We ran r²SCAN on PtPd2Zn6 [C2/m] (-1.5% biaxial strain in the (001) plane) and found that its atomic volume is 14 A^3/atom.